Calculated properties

At the DFT-r2SCAN level, CuLi2Sb (Fm-3m, cubic) shows a computed electronic band gap of 0.00 eV. At the HSE06@PBE level, Ge5N8Si (Pm, monoclinic) (+1% [001] uniaxial strain) shows a computed electronic band gap of 3.67 eV.